At the r²SCAN+rVV10 level, CoCuAu8 (space group Cmmm) (remark: not the ground state) shows a net moment of 0.19 μB per atom.

At the r²SCAN+SOC level, TiNb2CN2 (space group P3m1) shows a net moment of 0.09 μB per atom.

According to DFT-HSE06, iron dioxide (FeO2) (space group P42nm) (+0.8% uniaxial strain along [100]) has a net moment of 0.00 μB per atom.

At the AM05 level, MnWPt10 (space group C2/m) (remark: not the ground state) shows a net moment of 0.38 μB per atom.